compound, space group, case, functional, ΔHf [eV atom⁻¹]
NaNbO2, "P63/mmc, no. 194", -, r2SCAN, -2.47
AcRhSb, "Pnma, no. 62", -, r2SCAN, -0.99
CsBa3Si4, P21/m, -, PBE, -0.29
YBi2HO4, "P4/mmm, no. 123", -, r2SCAN, -1.77
Hf2CuSb3, "P-4m2, no. 115", -, r²SCAN+rVV10, -0.42
Pd2CuAg7, "Pm, no. 6", -, r2SCAN, -0.03
Cs2Mo3As3, "P-6m2, no. 187", spin polarisation off, r²SCAN+rVV10, -0.44
CaBe2Ge2-type NdNi2As2, -, -, PBEsol, -0.88
SrPo(BO3)2, "R-3, no. 148", -, r²SCAN+rVV10, -2.40
Na3ScBr6, C2/m, -, r²SCAN+rVV10, -1.85
Lu3Pd4, "R-3, no. 148", -, r2SCAN, -0.97
Heusler Pd2TiSn, "Fm-3m, no. 225", -, r²SCAN+rVV10, -0.63